Calculations on the transition-state structure for B diffusing into the Ru(101̄1) slab (boron coverage 1.5 nm⁻², connecting the most favorable sites on the surface and at most 2.15 Å beneath it) with rev-vdW-DF2 yield a largest host-lattice atomic displacement u_max of 0.86 Å and a host-lattice strain energy of 1.48 eV.
With rev-vdW-DF2, we obtain for B adsorbed on Mo(100) (1.3 B atoms per nm², energetically preferred site) a largest host-lattice atomic displacement u_max of 0.32 Å and a host-lattice strain energy of 0.36 eV.
With rev-vdW-DF2, we obtain for ferromagnetic Ni(100) with subsurface interstitial B (1.8 B atoms/nm², lowest-energy site 2.15–4.3 Å below the surface) a largest host-lattice atomic displacement u_max of 0.22 Å and a host-lattice strain energy of 0.69 eV.
With rev-vdW-DF2, we obtain for the transition-state structure for S diffusing into the Ti(0001) slab (sulfur coverage 1.9 nm⁻², connecting the most favorable sites on the surface and at most 2.15 Å beneath it) (remark: magnetic, but relaxed without spin; a whole plane shifted sideways, so it may depend on the slab's size) a largest host-lattice atomic displacement u_max of 0.97 Å and a host-lattice strain energy of 1.86 eV.